| formula | symmetry | method | remark | energy relative to the Aea2 structure [meV/atom] |
|---|---|---|---|---|
| SO₂ | Fm3̄m, No. 225 | HSE06+D3(BJ) | doubtful: it includes the strain energy of another functional's geometry | 1922 |